Formula	Case	Theory	Remark	Lower limit of log10(uptake rate on oxidized TiN / uptake rate on SiOCH) at 150 °C	Upper limit of log10 of the uptake rate on oxidized TiN over that on SiOCH at 150 °C
TiN(111), with a full layer of O in the places of the next N, and H on one O in three versus methylated amorphous SiO2 (a model of SiOCH), with 2.8 Si-CH3 and 1.4 OH per nm²	initial uptake of bis(ethylcyclopentadienyl)ruthenium after the inhibitor acetic acid (100 Pa; a layer with a one-molecule gap in each cell wherever it stays, which leaves SiOCH with none), gas-phase precursor at a pressure of 10 Pa	transition-state theory on r2SCAN+rVV10 (no better than guessing on published processes)	this method missed its lab check on sticking probabilities; first steps on ideal surfaces, not a film's selectivity; one patch of a glass that a learned potential made; the limits are for a further step that takes 1 s or no time; the slab may have a lower form; this approach missed its lab check on selectivity; uptake on SiOCH may be too high; uptake on oxidised TiN is rough	2.2	22.8